Ba2Sr2P2O (I4/mmm, tetragonal), (100) slab, 7.2 Å thin film by SevenNet-l3i5 (machine-learned potential) → γ_surf 0.6 J m⁻²
Mg4Pt3 (R-3m, rhombohedral), (0001) slab, 14.1 Å thin film by HSE06 (remark: doubtful: it includes the strain energy of another functional's geometry) → γ_surf 0.9 J m⁻²
NbPt2Se2STe3 (Cm, monoclinic) by vdW-DF2 → DOS near EF (about ±0.4 eV) 0.572 states/eV per atom
Sc6NiGa2 (P-62m, hexagonal), neutral missing Ga atom, 27-atom supercell, elemental reference states by PET-OMat-S (machine-learned potential) → defect formation energy 2.4 eV
Ga6PAs4Sb (Cm, monoclinic), neutral P on the As site (site 2 of 4), 36 atoms/cell by HISS → calculated maximum gap around the Fermi energy 1.182 eV, calculated electronic gap between occupied and empty levels 1.182 eV
Mo2S2SeTe, freestanding sheet by HSE06 (remark: doubtful) → ionization potential 5.4 eV
CuSbF6 (P-31c), Zn substituting for Cu, 1 in 6 by mBEEF → DOS near EF (about ±0.4 eV) 0.159 states/eV per atom
Ba8Sr6Ir (R-3, rhombohedral), neutral C interstitial, 30-atom supercell, elemental reference states by r2SCAN → defect formation energy 0.9 eV
NbAuAl (I4mm, tetragonal) by PBEsol (remark: without LO-TO splitting) → highest phonon wavenumber at q = 0 (without LO–TO splitting) 322 1/cm
Sr2RuRhSi2 (P-4m2, tetragonal) by r2SCAN (remark: doubtful: it relaxed to a cell whose proportions differ from the given one's by over 8%) → DOS near EF (about ±0.4 eV) 0.510 states/eV per atom, polycrystalline shear modulus in the Voigt-Reuss-Hill approximation 31.10 GPa, E_VRH 72.66 GPa, single-crystal elastic constant C11 148.2 GPa, single-crystal elastic constant C12 42.62 GPa, single-crystal elastic constant C13 13.69 GPa
Sr5S4Se (C2/m, monoclinic), As-for-S substitution (site 2 of 2), 1 out of 12 by PBEsol → total spin magnetic moment of the cell 1 μB
Mg2RhNiSb2 (Ibam, orthorhombic), (010) slab, 6.2 Å thin film by HSE06 → DOS near EF (about ±0.2 eV) 0.558 states/eV per atom
Mn3V2PtC2 (Cm) by MACE-MPA-0 (machine-learned potential) → polycrystalline shear modulus in the Voigt-Reuss-Hill approximation 84.15 GPa, E_VRH 222.8 GPa, maximum phonon frequency at Γ (simulation cell) 521.7 1/cm, VRH Poisson's ratio 0.324, longitudinal acoustic velocity (polycrystalline average) 5.872 km/s, polycrystalline transverse sound velocity 2.997 km/s
PdAgSn4 (P4/mmm, tetragonal), Ge-for-Sn substitution, 1 out of 16 by HSE06 → DOS near EF (about ±0.4 eV) 0.409 states/eV per atom
Ni5GeAs2, slab cut parallel to the (001) plane, thickness: approx. 11 Å, indexing: ordered cell by HSE12s+SOC → DOS near EF (about ±0.2 eV) 0.371 states/eV per atom
ScPb2BiO6 (P21/c, monoclinic), (010) slab, 5.8 Å thin film by LDA (remark: doubtful: it includes the strain energy of another functional's geometry) → γ_surf 0.8 J m⁻²
Hf3VSe6Te2 (Pm), sheet, 1 layer by rVV10 → DOS near EF (about ±0.2 eV) 0.441 states/eV per atom, spin polarisation near the Fermi level 75.99 %, largest on-site spin moment 1.434 μB
VCuAl (I4mm), neutral V vacancy, 27-atom cell by HSE06 → DOS near EF (about ±0.4 eV) 0.287 states/eV per atom
Ni4CuSn (C2/m, monoclinic) by vdW-DF (remark: doubtful: it includes the strain energy of another functional's geometry) → ΔHf 0.1 eV per atom
TiWCo4 (P-6m2, hexagonal), neutral missing Co atom (site 3 of 3), 36-atom supercell, elemental reference states by MACE-MPA-0 (machine-learned potential) → defect formation energy 1.7 eV
Ba4ScNb3O12 (Im-3m), neutral O vacancy (next to 1 Nb and 1 Sc), 40-atom cell by r2SCAN → mean outward NN displacement Δr around the defect 0.023 Å, max. displacement of host atoms 0.042 Å
CdGeTeO6 (P312, trigonal), neutral native Te interstitial, 27-atom supercell, elemental reference states by WC (remark: doubtful: it includes the strain energy of another functional's geometry) → defect formation energy 4.4 eV
MgNi4P2 (R-3m, rhombohedral), (11-20) slab, 3.8 Å thin film by LDA (remark: doubtful: it includes the strain energy of another functional's geometry) → γ_surf 1.7 J m⁻²
InAl2B2As5 (Cm, monoclinic) by PBEsol → polycrystalline shear modulus in the Voigt-Reuss-Hill approximation 49.74 GPa, E_VRH 124.1 GPa, VRH Poisson's ratio 0.247, theoretical Vickers hardness (Hv, empirical model) 7.511 GPa, longitudinal acoustic velocity (polycrystalline average) 5.558 km/s, polycrystalline transverse sound velocity 3.221 km/s